DFT results

When Zn4S3Se (P3m1, No. 156) (uniaxial [11-20] strain of -2%) is calculated with GGA-PBEsol, the direction-averaged hole mass mh (harmonic mean) is 0.365 m_0, the E_strain is 2.429 meV atom⁻¹ and the uniaxial stress (tension positive) is -1.850 GPa.
When Sr3ZrTi2O9 (P-3m1) (+2.25% shear strain between [11-20] and [0001]) is calculated with GGA-PBEsol (remark: doubtful), the direction-averaged hole mass mh (harmonic mean) is 1.224 m_0.
When Zn2GeSiN4 (P21, No. 4) ([001]–[010] shear strain: +2.25%) is calculated with GGA-PBEsol, the direction-averaged hole mass mh (harmonic mean) is 0.758 m_0, the E_strain is 1.685 meV atom⁻¹ and the shear stress τ is 2.221 GPa.
We ran GGA-PBE on Ca3AsPO8 (R3m) (+1% uniaxial strain along [11-20]) (remark: doubtful) and found that its direction-averaged hole mass mh (harmonic mean) is 2.658 m_0.
We ran GGA-PBE on InSc6YN8 (Cmmm, No. 65) (+4.5% (001) biaxial strain) and found that its direction-averaged hole mass mh (harmonic mean) is 0.364 m_0, its E_strain is 58.57 meV atom⁻¹ and its average in-plane stress (σxx + σyy)/2 (tensile > 0) is 16.20 GPa.
When Al2GaInO6 (R3, No. 146) (-3.6% biaxial strain parallel to (10-10), zero out-of-plane strain) is calculated with GGA-PBEsol (remark: doubtful), the direction-averaged hole mass mh (harmonic mean) is 1.569 m_0.
When AlIn2ScO6 (R3, No. 146) is calculated with r²SCAN (remark: doubtful), the direction-averaged hole mass mh (harmonic mean) is 2.295 m_0.
When W4S5Se3 (P3m1, No. 156) (-3% biaxial strain parallel to (0001), zero out-of-plane strain) is calculated with GFN1-xTB (tight binding), the direction-averaged hole mass mh (harmonic mean) is 0.845 m_0, the E_strain is 24.24 meV atom⁻¹ and the average in-plane stress (σxx + σyy)/2 (tensile > 0) is -7.813 GPa.